According to r2SCAN+U, CoNb₂O₂₁P₆ (space group P2₁/c) has a bulk elastic modulus of 38 GPa.